crystal & space group & theory & result \\
\hline
CoGa$_4$NiY$_2$ & Amm2 & r²SCAN & nearest-neighbour Co–Ga distance 2.45 Å; nearest-neighbour Ni–Ga distance 2.46 Å; nearest-neighbour Y–Ni distance 2.87 Å; nearest-neighbour Y–Co distance 2.88 Å \\
C$_{15}$H$_{15}$FN$_4$O$_2$S$_2$ & P-1 & r2SCAN+rVV10 & nearest-neighbour C–H distance 1.08 Å; nearest-neighbour C–O distance 1.22 Å; nearest-neighbour C–N distance 1.32 Å; nearest-neighbour C–F distance 1.34 Å; C–C nearest-neighbor distance 1.38 Å; nearest-neighbour C–S distance 1.67 Å \\
CoGeMn & Ima2 & r²SCAN & nearest-neighbour Co–Ge distance 2.34 Å; nearest-neighbour Mn–Ge distance 2.52 Å \\
AmFrSe$_2$ & R-3m & r2SCAN+rVV10 & nearest-neighbour Am–Se distance 2.94 Å; nearest-neighbour Fr–Se distance 3.67 Å \\
Ni$_2$Sr$_2$Zn$_3$ & C2/m & r²SCAN & nearest-neighbour Ni–Zn distance 2.44 Å; nearest-neighbour Sr–Ni distance 2.93 Å \\
Co$_5$Ga$_3$Ge$_2$ & Cmcm & r²SCAN & nearest-neighbour Co–Ga distance 2.39 Å; nearest-neighbour Co–Ge distance 2.39 Å; Co–Co nearest-neighbor distance 2.45 Å \\
Li2AgBiF6 & R3 & r²SCAN & nearest-neighbour Li–F distance 1.91 Å; nearest-neighbour Bi–F distance 2.24 Å; nearest-neighbour Ag–F distance 2.40 Å \\
In$_3$Pt$_2$Zr$_3$ & P-62m & r²SCAN & nearest-neighbour Zr–Pt distance 2.82 Å; nearest-neighbour Pt–In distance 2.93 Å \\